Simulation summary

Pb6Se5 (space group C2/m) was studied in r²SCAN, where its average DOS within approximately ±0.4 eV of the Fermi level equals 0.174 states/eV per atom. A Zr(Ba) center in BaAg2In2 (space group Cmme, No. 67) (site fraction 1/6) was studied in HSE12s, where its average DOS within approximately ±0.4 eV of the Fermi level equals 0.544 states/eV per atom.